DFT results

According to DD-PBE0 on HSE06 geometries, N on O's site next to N on O's site in HfZrO4 in Pc (polar orthorhombic phase, Hf and Zr in alternate (001) planes, charge +3, spin 1/2, on the O site with 2 Hf and 1 Zr at a mean 2.11 Å and the O site with 2 Hf and 2 Zr at a mean 2.19 Å, about C1 symmetry, nucleus: Zr with 5 O at 1.97 to 2.20 Å and 2 N at 2.26 to 2.42 Å, 2.42 Å from the atom with the most spin) (remark: the isotropic part is numerically unsure by about 3 MHz; the isotropic part lacks core polarization) has an isotropic hyperfine parameter a for zirconium-91 of 18.4 MHz.
According to PBEsol on HSE06 geometries, a vacancy of O next to interstitial H in ZrSiO4 in I41/amd (charge -2, spin 1/2, about C1 symmetry, nucleus: Zr with 1 H at 2.02 Å and 7 O at 2.11 to 2.33 Å, 3.15 Å from the atom with the most spin) (remark: hardly checked against measurements for such a metal; much of the isotropic part may be the PAW potential's error; the isotropic part is numerically unsure by about 3 MHz; the orbital term is left out, and may be large; the isotropic part lacks core polarization) has an isotropic hyperfine parameter a for zirconium-91 of -13.7 MHz.